Task: estimate the r2SCAN result for RhPd$_{2}$Al$_{3}$ (P4/mmm, tetragonal).
Answer: volume 13.9 Å³/atom

Q: What does r2SCAN give for Mg$_{4}$NiGa (I4/mcm, tetragonal)?
A: The resistivity times mean free path along worst axis is 14.4 ×10⁻¹⁶ Ω m².

Q: What does r2SCAN with spin–orbit coupling give for Pb$_{2}$Pt$_{3}$O$_{8}$ (C2/m, monoclinic)?
A: The valence spin splitting is 0.00 meV, the valence spin splitting coefficient α is 0.00 eV Å, the conduction spin splitting is 0.00 meV and the conduction spin splitting coefficient α is 0.00 eV Å.

Task: estimate the r2SCAN result for RhPt12Sn3 (P4/mmm).
Answer: site moments (Rh) 1.35 μB

Task: estimate the r2SCAN result for Ho3Ir2Ge3 (Cmcm).
Answer: shear modulus 58.6 GPa, Young's modulus 151 GPa, Poisson ratio 0.29, density 11.5 g/cm³, hydrostatic bulk modulus 120 GPa and universal anisotropy index 0.06

Task: estimate the r2SCAN result for recoil-free γ-ray resonance absorption by antimony-121 in Ca$_{2}$Ni$_{3}$PtSb$_{4}$ (P-4m2, tetragonal).
Answer: mean isomer shift against InSb 1.00 mm/s

Task: estimate the r2SCAN result for TaPt3Zn2 (P4/mmm).
Answer: shear modulus 85.4 GPa, Young's modulus 226 GPa, Poisson ratio 0.32, density 16.7 g/cm³, hydrostatic bulk modulus 211 GPa and universal anisotropy index 0.58

Task: estimate the r2SCAN+rVV10 shifted to the HSE06 gap result for Cs$_{2}$NaGdP$_{2}$ (Ibam, orthorhombic).
Answer: refractive index at long wavelengths 2.42, electronic permittivity 5.85, refractive index at 589 nm 2.81, birefringence at long wavelengths 0.171, birefringence at 589 nm 0.417 and onset of direct absorption at 1 per μm 2.20 eV

Task: estimate the r2SCAN result for LuBiO$_{3}$ (R-3, rhombohedral).
Answer: electrons per atom (filled shells, Lu 5d) 1.2, band centre from the valence band top (filled shells, Lu 5d) -3.11 eV, electrons per atom (filled shells, Lu 4f) 14, band centre from the valence band top (filled shells, Lu 4f) -2.33 eV, electrons per atom (filled shells, Bi 6s) 1.7 and band centre from the valence band top (filled shells, Bi 6s) -8.28 eV

Task: estimate the r2SCAN result for Ti$_{3}$TaGa$_{2}$C$_{2}$ (P3m1, trigonal).
Answer: interband ε2 (3 eV) 15 and interband ε2 (5 eV) 14

Q: What does r2SCAN give for CsRb$_{2}$IrH$_{6}$ (Fm-3m, cubic)?
A: The energy of formation is -0.43 eV/atom.

Task: estimate the r2SCAN+rVV10 result for Ba$_{6}$Pt$_{2}$Au (P-31m, trigonal).
Answer: resistivity times mean free path along worst axis 36.3 ×10⁻¹⁶ Ω m²